{"formula": "zinc-blende Si0.5Ge0.5", "sg": "#216", "xc": "revPBE", "remark": "doubtful: it includes the strain energy of another functional's geometry", "energy relative to the Imm2 structure [meV/atom]": 7.38}
{"formula": "SnSi2", "sg": "#139", "xc": "PBEsol", "remark": "doubtful: it includes the strain energy of another functional's geometry", "energy relative to the Imm2 structure [meV/atom]": 179.3}
{"formula": "BaCaZr2O6", "sg": "Cmmm", "xc": "PBEsol", "remark": "doubtful: it includes the strain energy of another functional's geometry", "energy relative to the Imm2 structure [meV/atom]": 36.51}
{"formula": "3C-silicon carbide", "sg": "#216", "xc": "MEAM (force field)", "energy relative to the Imm2 structure [meV/atom]": -532.1}